compound  case  theory  remark  log10 uptake rate on Ru(0001) minus log10 uptake rate on SiOCH at 250 °C  log10 uptake rate on Ru(0001) minus log10 uptake rate on SiOCH at 350 °C
adsorbate-free Ru(0001) against model SiOCH (methylated a-SiO2, 2.8 Si-bound CH3 and 1.4 OH per square nanometre)  initial uptake of bis(ethylcyclopentadienyl)ruthenium after the inhibitor 1-hexyne (100 Pa; a layer with a one-molecule gap in each cell wherever it stays), precursor supplied at 10 Pa  transition-state theory on r2SCAN+rVV10 (no better than guessing on published processes)  this method missed its lab check on sticking probabilities; first steps on ideal surfaces, not a film's selectivity; one patch of a glass that a learned potential made; the slab may have a lower form; this approach missed its lab check on selectivity; uptake on Ru(0001) is rough; uptake on SiOCH may be too high  -3.6  -3.9